Calculated properties

## Al2GaP2Sb (space group P3m1)
DFT (LDA) results
bulk elastic modulus: 76 GPa

## CuAu-ordered Ga0.5Al0.5N, -0.5% isotropic strain within the (001) plane
DFT-PBEsol results
bulk elastic modulus: 200 GPa